DFT results

RPBE//rev-vdW-DF2 run on elementary step *Ru(hfac)(CO)2 → *Ru(CO)2 + *hfac over Ru(0001), hfac: hexafluoroacetylacetonate (remark: this method puts whole depositions too far uphill) finished: ΔEr (each adsorbed species calculated separately) = 0.12 eV